Computed values

- AsP3, Se substituting for As in a sheet, 1 in 12: DFT-HSE06 (remark: doubtful) ionisation energy 5.79 eV
- orthorhombic Sr2ZnPAs (Cmc2_1), (110) facet, film thickness 4.1 Å: r2SCAN+D3(BJ)-ATM ionisation energy 3.16 eV
- orthorhombic Mg2Cd3Te5 (Imm2), (100) facet, film thickness 9.2 Å: TM ionisation energy 5.59 eV
- monoclinic Cu3O2F2 (P2_1/c), (010) facet, film thickness 12.0 Å: r2SCAN+D3(BJ)-ATM ionisation energy 5.94 eV
- cubic cesium hexafluorotitanate (Cs2TiF6) (Fm-3m), (110) facet, film thickness 12.7 Å: optB88-vdW ionisation energy 8.31 eV
- monoclinic ScBN2 (C2/m), (001) facet, film thickness 9.8 Å: DFT-r2SCAN ionisation energy 4.75 eV
- orthorhombic B2NP (Pmn2_1), (100) facet, film thickness 10.0 Å: DFT-HSE06 ionisation energy 5.82 eV
- monoclinic SbSeO (C2), nanosheet, number of layers: 1: HSE06+D3(BJ) ionisation energy 5.43 eV